Mo(110) (clean surface), surface Mo atom (bonded to 10 Mo, and to Ti and I of the adsorbate; level with the adsorbate-free surface's top heavy atom; one of 2 alike) beside intact adsorbed TiI4, adsorbate coverage of 0.89 per nm² | r2SCAN+rVV10 (remark: partly dissociated, with a bond stretched by over 18%; at best metastable, as a reacted form is lower) | shortest bond length Mo-Mo 2.61 Å | longest bond length Mo-Mo 3.20 Å | bond length Mo-Ti (to the adsorbate) 2.52 Å | bond length Mo-I (to the adsorbate) 2.93 Å